Compound; System; Theory; Result
antipolar orthorhombic (Pbca) HfO2 with uncompensated vacancies on 3.12% of the O sites; clamped to the polar phase's (001) plane at -2% biaxial strain, in its own lowest orientation, Hf32O62 cell; r2SCAN+rVV10; "mean Bader charge of Hf 2.65 e; mean Bader charge of O -1.37 e"
polar orthorhombic (Pca21) Hf0.5Zr0.5O2 with N on 3.12% of the anion sites and compensating vacancies on 1.56% of the O sites; clamped to the polar phase's (111) plane at -2% biaxial strain, in its own lowest orientation, one quasi-random Hf16Zr16O61N2 cell; r2SCAN+rVV10; "mean Bader charge of Hf 2.71 e; mean Bader charge of Zr 2.67 e; mean Bader charge of O -1.35 e; mean Bader charge of N -1.71 e"